Calculations on Fe_Mn in ordered Zr0.5Ti1.5Mn (P4/mmm) (1 in 8) with r2SCAN+rVV10 yield a density of states within about 0.4 eV of the Fermi level of 0.972 states/eV per atom.

With rev-vdW-DF2, we obtain for In_Mg (site 2 of 2) in SrMg2Pt (R3m) (12.5% In) a density of states within about 0.4 eV of the Fermi level of 0.514 states/eV per atom.

Calculations on F_O (next to 1 Cr) in In2CrTeO8 (Cmmm) (1 in 16) with PBEsol yield a density of states within about 0.4 eV of the Fermi level of 0.203 states/eV per atom, a spin polarisation near the Fermi level of 88.76 %, a net spin moment of the cell of 4.984 μB and a largest spin moment on one atom of 2.233 μB.

With optPBE-vdW, we obtain for neutral V_Cr in CrRh7 (Fm-3m) (32-atom cell) a density of states within about 0.4 eV of the Fermi level of 1.201 states/eV per atom, a spin polarisation near the Fermi level of 13.40 % and a largest spin moment on one atom of 2.130 μB.

Calculations on Li_Mg (next to 1 Au, 8 Mg and 3 Pt) in Mg7Pt2Au2 (Imm2) (2.86% Li) with optB88-vdW yield a density of states within about 0.4 eV of the Fermi level of 0.338 states/eV per atom.

With HSE06, we obtain for Ba4As (I4/m) a density of states within about 0.4 eV of the Fermi level of 0.733 states/eV per atom.

With PBEsol, we obtain for Hg_Al (site 1 of 2) in D022 titanium trialuminide (I4/mmm) (1 in 27) a density of states within about 0.4 eV of the Fermi level of 0.492 states/eV per atom.

With r2SCAN, we obtain for neutral V_Mo (site 3 of 4) in Zr4Mo4CN7 (Pm) (32-atom cell) a density of states within about 0.4 eV of the Fermi level of 0.356 states/eV per atom.

With HSE06, we obtain for Ga_Zn in La6Ru2Zn (C2/m) (1 in 4) a density of states within about 0.4 eV of the Fermi level of 0.812 states/eV per atom.

With r2SCAN+SOC, we obtain for neutral Ge_Al in Y2FeAl4Ge2 (I4/mmm) (36-atom cell) a density of states within about 0.4 eV of the Fermi level of 0.333 states/eV per atom.

Calculations on Li_Cu (5-fold site) in Sr2Cu3InSn4 (P-4m2) (1 in 12) with PBEsol yield a density of states within about 0.4 eV of the Fermi level of 0.328 states/eV per atom.

With rev-vdW-DF2, we obtain for neutral Pt_Sn (site 2 of 3) in Ca2RhPt3Sn4 (P-4m2) (30-atom cell) a density of states within about 0.4 eV of the Fermi level of 0.514 states/eV per atom.